DFT results

Compound & Symmetry & System & Theory & Remark & E_vac − E_CBM [eV] \\
\hline
4H diamond (C) & - & (0001) surface plane, hydrogen-terminated film, 16.5 Å thick & GGA-PBEsol & - & 0.84 \\
SnGeSe2 & Pmc21 & sheet, 3 layers & rev-vdW-DF2 & doubtful & 4.48 \\
BiNaS2 (010) & Fdd2, #43 & 5.8 Å thick layer & HSE06@PBE & - & 3.71 \\
SiC3 & R3m & (11-20) surface, 4.2 Å film & PBE+D3(BJ) & - & 4.00 \\